First-principles data

| Formula | Symmetry | Case | Functional | Remark | Result |
|---|---|---|---|---|---|
| BaS3 | Aea2 | (010)-oriented surface, 8.6 Å thick film | PBEsol | - | specific surface energy 0.2 J/m2 |
| Sr2Rh4CuSb3 | P-4m2 | neutral H at an interstitial site (H_i), 30-atom supercell, referenced to the pure elements | r2SCAN+SOC | doubtful: it includes the strain energy of another functional's geometry | energy of formation -0.2 eV |
| Hf2Ni3CuAl2 | P3m1 | substitutional Fe on the Ni site (Fe_Ni) (next to 3 Al, 1 Cu, 4 Hf and 3 Ni), 16.7% Fe doping | r2SCAN | - | lattice parameter along the a axis 4.078 Å; cell parameter along the c axis 8.001 Å; mean dopant–neighbour distance over the 11 closest atoms 2.626 Å; relative change in volume per atom 0.033 % |
| SrRuP | P4/nmm | - | MS1 | doubtful: it includes the strain energy of another functional's geometry | ΔEf -0.8 eV atom⁻¹ |
| WPt8 | I4/mmm | - | PET-OMAD-S (machine-learned potential) | - | elastic tensor component C44 111.8 GPa; Poisson's ratio (Hill) 0.354; polycrystalline P-wave velocity 4.248 km s⁻¹; vt (polycrystal) 2.020 km s⁻¹; ΘD (elastic) 274.4 K |
| Hf2Al2Si2C5 | R3m | neutral Al-on-Hf antisite (Al_Hf) (6-fold site), 44-atom supercell, referenced to the pure elements | SevenNet-0 (machine-learned potential) | - | energy of formation 2.5 eV |
| ordered In0.8Ga0.2P | I-4 | (100)-oriented surface, 13.7 Å thick film | HSE06 | - | ionisation energy 4.9 eV |
| TiB2 | P-3m1 | - | HISS | - | density of states within about 0.4 eV of the Fermi energy 0.101 states/eV per atom |
| ordered Ti2CS0.5Se0.5 | P-6m2 | - | r2SCAN+D3(BJ)-ATM | - | density of states within about 0.2 eV of the Fermi energy 0.272 states/eV per atom |
| Au3NbTe4 | P-43m | substitutional Pb on the Au site (Pb_Au), 1-in-12 replacement | optB86b-vdW | doubtful: it includes the strain energy of another functional's geometry | substitution energy E_sub 1.6 eV |
| TaAl2 | Pnma | - | r2SCAN | - | density of states within about 0.4 eV of the Fermi energy 0.369 states/eV per atom |
| AgMnSnSe4 | Imma | substitutional Pb on the Ag site (Pb_Ag), 1-in-4 replacement | HSE06 | - | total spin magnetic moment of the cell 16 μ_B; maximum local spin moment 4.141 μ_B |
| ScRh2PtB | P4/mmm | neutral Pt-on-Rh antisite (Pt_Rh), 30-atom supercell, referenced to the pure elements | MACE-MPA-0 (machine-learned potential) | - | energy of formation 0.1 eV |
| Sc5Pd4Au | P4/mmm | neutral Sc vacancy (site 2 of 3), 40-atom cell | r2SCAN-L | - | density of states within about 0.4 eV of the Fermi energy 0.720 states/eV per atom |
| Sc2PTe2 | R-3m | - | HSE06+D3(BJ) | - | density of states within about 0.2 eV of the Fermi energy 0.371 states/eV per atom |
| Pb3SnS4 | P21/m | (010)-oriented surface, 6.2 Å thick film | r2SCAN+rVV10 | - | computed minimum vertical band gap 0.773 eV |
| Ti2Ga5 | P4/mbm | (100)-oriented surface, 4.5 Å thick film | r2SCAN+SOC | - | density of states within about 0.2 eV of the Fermi energy 1.144 states/eV per atom |
| Na3Cu2SbO6 | C2/m | - | HSE06 | not the ground state | computed width of the largest electronic gap close to EF 3.365 eV; computed highest occupied to lowest unoccupied eigenvalue gap 3.365 eV; maximum local spin moment 0.746 μ_B |
| TaNb2Co9 | - | (0001) film, about 12 Å thick (on the ordered crystal's own axes), with Pt for the outermost Co | r2SCAN | doubtful | electron work function 5.3 eV |
| CoCr2Se4 | C2/m | (001)-oriented surface, 16.3 Å thick film | PBEsol | - | specific surface energy 1.3 J/m2 |
| MgZr3Ir2NiGa2 | Amm2 | - | optB88-vdW | - | density of states within about 0.4 eV of the Fermi energy 0.570 states/eV per atom |
| TaRuFeAl | F-43m | substitutional Mn on the Fe site (Mn_Fe), 1-in-8 replacement | r2SCAN | doubtful: the moment doesn't fit the electron count, so bands are partly filled on this k-mesh | total spin magnetic moment of the cell 0.778 μ_B; maximum local spin moment 0.744 μ_B |
| MgPt2Zn2Ga2 | R-3m | - | optB88-vdW | - | density of states within about 0.4 eV of the Fermi energy 0.274 states/eV per atom |
| natrochalcite-type NaH3Co2Mo2O10 | - | - | r2SCAN | - | lattice parameter along the a axis 9.242 Å; unit-cell edge length b 6.320 Å; cell parameter along the c axis 7.610 Å |
| RhCoPt2 | R-3m | (11-20)-oriented surface, 4.0 Å thick film | r2SCAN | doubtful | specific surface energy 2.2 J/m2 |
| HfSn2SiO8 | Immm | - | PBEsol | - | computed minimum vertical band gap 2.060 eV |
| Nb3W4Mo4 | C2/m | - | PET-OMat-S (machine-learned potential) | - | bulk modulus B0 246 GPa |
| ordered MgAcGeI0.75Br0.25 | Pm | - | rev-vdW-DF2 | - | avg. distance from Br to its 3 NNs 3.218 Å; avg. distance from I to its 3 NNs 3.418 Å |
| Au3Ag6In2 | - | (001)-oriented film, thickness t ≈ 10 Å (ordered-cell indices), Co substitution at the outermost Ag sites | HISS | - | density of states within about 0.2 eV of the Fermi energy 0.229 states/eV per atom; spin polarization near EF -0.37 %; maximum local spin moment 1.944 μ_B |
| CuZnP2O7 | C2 | - | r2SCAN+D4 | - | maximum local spin moment 0.740 μ_B |
| Sc3Ag4Ge2 | P31m | neutral N interstitial, 27-atom cell, from the pure elements | r2SCAN | - | energy of formation -0.5 eV |
| TiTe2 | R-3m | - | rVV10 | - | density of states within about 0.2 eV of the Fermi energy 0.521 states/eV per atom; Fermi velocity averaged over the Fermi surface 3.735 10⁵ m/s |